Calculations on free-standing GaSe monolayer with O at the Se site with rev-vdW-DF2 (remark: not checked against measurements) yield a formation energy when neutral (from O2 gas and solid Se) of -1.46 eV.

With PBEsol on HSE06 geometries, we obtain for the Sb_Zn defect in wurtzite zinc monoxide (charge +2, spin 1/2, about C3v symmetry, nucleus: Zn with 4 O at 1.93 to 2.08 Å, 3.35 Å from the atom with the most spin, mean of 6 alike) (remark: this charge is never the stable one) a quadrupole coupling eQVzz/h of ⁶⁷Zn of 21.7 MHz and a net spin on the atom (in its Voronoi cell) of 0.005 electrons.

Calculations on an O atom (bonded to 2 Ga and 2 Zn; 2.71 Å from the defect) at an O vacancy holding one H (charge -1; as H on metal; the missing O was bonded to 2 In and 2 Zn; nearest metals In at 2.1 Å, Zn at 2.2 Å, Zn at 2.3 Å, In at 2.4 Å and In at 2.8 Å) in amorphous In-Ga-Zn-O (In:Ga:Zn = 4:2:3) with r2SCAN (remark: not checked against measurements; a learned potential made the glass; it may ionize in a larger cell; metals trap two of the electrons, and in HSE06 such forms are almost never as stable as charge +1; without the cell's charged background, about 0.2 eV higher per unit of positive charge; with the core hole its sign may differ) yield an initial-state O 1s binding-energy shift (relative to its element's mean in the defect-free film) of 0.25 eV and an initial-state O 1s binding-energy shift (relative to the same atom without the defect) of 0.06 eV.

Calculations on the reaction Cu(CF3C(O)CC(CF3)O)(hfac)* → Cu(hfac)* + CF3C(O)CC(CF3)O* on Cu(111) (hfac: hexafluoroacetylacetonate) with rev-vdW-DF2 (remark: the saddle has no imaginary mode on a rigid slab) yield a Cu-C distance in the transition state (breaking bond) of 2.75 Å, a net Bader charge on the adsorbate in the transition state of -1.27 e and a zero-point correction to the forward barrier of 0.01 eV.

Calculations on the gas-phase dissociation SeO2Cl → SeOCl + O with ωB97M-V//ωB97X-D3(BJ) (remark: not checked against measurements) yield a bond dissociation energy at 0 K of 2.29 eV.

With r2SCAN+rVV10, we obtain for polar orthorhombic (Pca21) Hf0.5Zr0.5O2 with Gd on 6.25% of the cation sites and Ta on 6.25% of the cation sites (stress-free, one quasi-random Hf14Zr14Gd2Ta2O64 cell, uniform polarization reversal with oxygen crossing the cation planes, through Pbcm) (remark: this method missed its lab check; real films switch at far lower fields) an intrinsic coercive field from the path's steepest slope (forward) of 15.7 MV/cm and an intrinsic coercive field from the path's steepest slope (backward) of 15.6 MV/cm.

Calculations on the gas-phase dissociative electron attachment e⁻ + ZnMe(SiH3) → ZnMe⁻ + SiH3 with B2GP-PLYP-D3(BJ)//ωB97X-D3(BJ) (remark: not checked against measurements) yield a thermochemical threshold energy at 0 K of 2.16 eV.

With HSE06 on r2SCAN+rVV10 geometries, we obtain for HfO2 (monoclinic, P21/c) (εxx = εyy = +1% referred to the polar phase's (111) plane, this phase's own lowest-energy orientation) (remark: not checked against measurements) a theoretical band gap of 5.94 eV.

Calculations on the Ca_In defect in bixbyite diindium trioxide (charge 0, spin 1/2, on the In site with 6 O at a mean 2.18 Å, about C1 symmetry, nucleus: In with 5 O at 2.08 to 2.21 Å, 2.53 Å from the atom with the most spin) with r2SCAN on HSE06 geometries (remark: a lower, rearranged state exists) yield a quadrupole coupling eQVzz/h of ¹¹⁵In of 102 MHz and a net spin on the atom (in its Voronoi cell) of -0.007 electrons.

With a collision-limit estimate on ωB97M(2)//PBE0-D3(BJ) with Lindemann falloff, we obtain for the gas-phase reaction Zr(CH3O)(MeCp)2(CH3) → Zr(CH3O)(MeCp)(CH3) + MeCp (remark: not checked against measurements) a log10 of an upper bound on the rate constant in s⁻¹ (300 °C, in 100 Pa of N2) of -14.3.

Calculations on the reaction Mo(CO)6 → MoC6O6(NH2)* (in which the surface's Si-N bond parts, with what it took from the surface in brackets) at a full inhibitor layer of 2,2,6,6-tetramethyl-3,5-heptanedione (enol) (bound by Hthd + NH2* → C11H19O2* + NH3; 1.7 per nm²) on amorphous Si3N4 with 4.3 NH2 and 4.3 NH per nm² (1.16 nm² cell) with HSE06-D3(BJ)//r2SCAN+rVV10 (remark: not checked against measurements; from a constrained structure, not a true saddle; its edge-sharing tetrahedra may be unusually reactive; one patch of a glass that a learned potential made; the slab has a lower form) yield a transition-state energy (relative to the separated reactants) of 4.22 eV, an activation barrier (from the adsorbed state) of 4.67 eV and a shift of the transition-state energy by the inhibitor (inhibited less uninhibited surface, each at its best site) of 3.34 eV.

With HSE06, we obtain for a single H trapped at an O vacancy in amorphous In–Ga–O with an In:Ga cation ratio of 2:1 (local coordination 4 In, mean of 4 sites) (remark: a learned potential made the glass; not checked against measurements) a reaction energy per H of filling the vacancy from H2 gas (negative if favourable) (charge +2 when empty and +1 when filled, Fermi level at the conduction band minimum) of 0.10 eV.

With CCSD(T)//ωB97X-D3(BJ), we obtain for gaseous RuF(CO) (name: carbonylfluororuthenium) (remark: not checked against measurements) a vertical electron affinity of 2.10 eV, an adiabatic electron affinity of 2.35 eV and an anion vertical detachment energy of 2.51 eV.

Calculations on the gas-phase reaction Co(acac)3 + H2 → CoH(acac)2 + Hacac (acac: acetylacetonato) with transition-state theory on PBE0-D3(BJ) (remark: not checked against measurements; oxidative addition wasn't searched) yield a log10 of the rate per molecule in s⁻¹ under 100 Pa of the co-reactant (200 °C) of -12.4, a log10 of the rate per molecule in s⁻¹ under 100 Pa of the co-reactant (300 °C) of -9.1 and a log10 of the rate per molecule in s⁻¹ under 100 Pa of the co-reactant (400 °C) of -6.9.

Calculations on a C atom (bonded to 3 H and N; one of 8 alike) of intact adsorbed Sn(NMe2)4 on (2×2)-O_fcc/Ir(111) at θ_O = 0.25 (adsorbed at an areal density of 0.98/nm²) with RPBE ΔSCF on r2SCAN+rVV10 geometries (remark: not checked against measurements; partly dissociated, with a bond stretched by over 18%) yield a core-level C 1s binding-energy shift (relative to C bonded to 3 H and N in gaseous Sn(NMe2)4, after adding the adsorbate-free surface's work function) of -1.09 eV.

Calculations on P_i migration in zinc-blende aluminium arsenide [F-43m, no. 216] (path: the lowest for long-range travel, charge +1) with r2SCAN (remark: a rival form or path lies close; not checked against measurements) yield a lowest principal value of the saddle's elastic dipole less the ground state's orientation average (positive if it expands the crystal) of -5.8 eV, a middle principal value of the saddle's elastic dipole less the ground state's orientation average (positive if it expands the crystal) of -2.3 eV and a highest principal value of the saddle's elastic dipole less the ground state's orientation average (positive if it expands the crystal) of 7.8 eV.

Calculations on gaseous Al(C2H5)3 with ωB97X-D3(BJ) yield a dipole moment of 0.00 D.

With TASK, we obtain for interstitial hydrogen close to the interface between pseudomorphic Al0.5Ga0.5N and GaN(0001) (depth 5.3 Å in GaN from interface 1 between Ga-face (0001) GaN and Al0.5Ga0.5N, coordinated by 1 N at q = +1, by 3 Ga at q = -1) (remark: one site in one model; the same calculation in HSE06 missed its lab check) an effective correlation energy U (charge 0) of -1.98 eV.

With r2SCAN+rVV10, we obtain for the reaction MoO2Br2 → MoOBr2* + O* on bare Co(0001) surface (surface cell area 0.84 nm²) (remark: this method missed its lab check on barriers; from a constrained structure, not a true saddle; the adsorbed molecule has a nearly broken bond) an activation barrier (from the adsorbed state) of 0.73 eV.

Calculations on the gas-phase oxidative addition Rh(EtCp) + SiH2Cl2 → Rh(SiH2Cl)(EtCp)Cl with ωB97M-V//ωB97X-D3(BJ) (remark: this method missed its lab check on activation energies) yield a transition-state enthalpy at 298 K (relative to the separated reactants, singlet path, step 2 of 2) of -121.1 kJ/mol.

With transition-state theory on optB88-vdW//r2SCAN+rVV10, we obtain for the reaction MoCl5 → MoCl4* + Cl* at a full inhibitor layer of benzotriazole (bound by benzotriazole → C6H5N3*; 2.0 per nm²) on bare Mo(110) surface (in-plane cell area 1.54 nm², pressure of the gas 10 Pa) (remark: not checked against measurements; an upper limit; the inhibitors move aside, over an unknown barrier; with estimated vibrations) a log10 of the net rate per site in s⁻¹, ignoring competing reactions (250 °C) of 4.1, a log10 of the net rate per site in s⁻¹, ignoring competing reactions (400 °C) of 4.1 and a log10 of the net rate per site in s⁻¹, ignoring competing reactions (550 °C) of 4.0.

With r2SCAN, we obtain for La-for-Ta substitution in amorphous Ta50Si20N30 (unweighted average over sites) (remark: not checked against measurements; a learned potential made the glass) a substitution energy (against bulk La and bulk Ta) of 0.89 eV.

With DD-r2SCAN, we obtain for a nearest-neighbor Ge_C–V_C pair in diamond (carbon) (ground-state structure at each charge state q) a lowest principal value of the elastic dipole (positive if it expands the crystal) (charge -2, Fermi level at the valence band top) of -17.1 eV, a middle principal value of the elastic dipole (positive if it expands the crystal) (charge -2, Fermi level at the valence band top) of 33.6 eV and a highest principal value of the elastic dipole (positive if it expands the crystal) (charge -2, Fermi level at the valence band top) of 33.6 eV.

With PBEsol + harmonic transition-state theory on rescaled r2SCAN geometries and vibrations, we obtain for Br_i migration in nickel monoaluminide [Pm-3m, no. 221] (remark: not checked against measurements; the small cell strains the interstitial, raising its energy; the small cell strains the saddle, raising its energy; most of the impurity would be trapped at vacancies, so a measured diffusivity would be lower) a log10 of the diffusivity in m²/s (100 °C) of -12.3, a log10 of the diffusivity in m²/s (400 °C) of -10.0, a log10 of the diffusivity in m²/s (800 °C) of -8.9, an activation energy of diffusion (Arrhenius slope at 400 °C) of 0.38 eV and a log10 of the diffusion prefactor D0 in m²/s (400 °C) of -7.2.

Calculations on PdHg [P213, no. 198] (crystal structure from r2SCAN) with r2SCAN yield a product ρλ of resistivity and mean free path (constant mean free path) of 13.0 ×10⁻¹⁶ Ω m².

Calculations on the Zn_Al defect in wurtzite aluminium nitride (direction-averaged, defect charge -1, carrier-phonon scattering not included) with r2SCAN + T-matrix and Boltzmann transport (remark: this method missed its lab check on dopants that give free carriers; the defect's scattering is probably a little low) yield a lattice thermal conductivity at 300 K (1e17 defects/cm³) of 344 W/(m K), a lattice thermal conductivity at 300 K (1e18 defects/cm³) of 336 W/(m K), a lattice thermal conductivity at 300 K (1e19 defects/cm³) of 288 W/(m K), a lattice thermal conductivity at 300 K (1e20 defects/cm³) of 166 W/(m K) and a lattice thermal conductivity at 300 K (1e21 defects/cm³) of 62.5 W/(m K).

With CCSD(T)//ωB97X-D3(BJ), we obtain for the gas-phase DEA channel Ni(PF3) + e⁻ → Ni⁻ + PF3 (remark: not checked against measurements; some of this molecule's thresholds have a large triples correction) a thermochemical threshold energy at 0 K of 0.61 eV.

With DLPNO-CCSD(T)/CBS//B3LYP-D4 plus ωB97M-V/SMD solvation with no outer waters, we obtain for the complexation reaction [MoO4]²⁻ + H3PO4 = [MoO2(PO4)(OH)(H2O)]²⁻ in water (ligand, in any protonation state: phosphate) (remark: not checked against measurements, and ωB97M-V/SMD's mean absolute error on binding constants is 8.1 log units) a log10 of the equilibrium constant at 25 °C of 6.9.

With PBEsol, we obtain for Mg-Zr co-doped wurtzite GaN with 8.33% Mg and 8.33% Zr on the cation sites ((0001) layer biaxially strained by -2%, one Ga40Mg4Zr4N48 quasirandom cell, no configurational averaging) (remark: not checked against measurements) an electromechanical coupling kt² of 2.1 %.

Calculations on the gas-phase dissociative ionization e⁻ + GeH3Ph → GeH2Ph + H⁺ + 2 e⁻ with ωB97M-V//ωB97X-D3(BJ) (remark: not checked against measurements) yield a thermochemical threshold energy at 0 K of 16.94 eV.

With r2SCAN+rVV10, we obtain for an isolated slab with 8 metal-atom layers built from bulk ferroelectric Pca21 Hf0.5Zr0.5O2 in the (101) orientation (polarized along c, alternating planes of hafnium and zirconium, ion pairs added at 1 per 37 Å², F⁻ on the positive face and H⁺ on the negative face) (remark: not checked against measurements; sensitive to the arrangement of H; the k-mesh can miss a band edge) an electron affinity (from the bulk band edge, polarization's positive face) of 2.49 eV and an electron affinity (from the bulk band edge, polarization's negative face) of 1.65 eV.

Calculations on the surface reaction SiCl3N(C(CH3)(NCH3))(CH3)(ads) → Me-amd(ads) + SiCl3(ads) on IrSi(011) (Si termination, b < a < c) (Me-amd: N,N'-dimethylacetamidinate) with r2SCAN+rVV10//rev-vdW-DF2 (remark: not checked against measurements; a lower, chelated state may have been missed) yield a reaction energy (each species adsorbed separately) of -1.71 eV.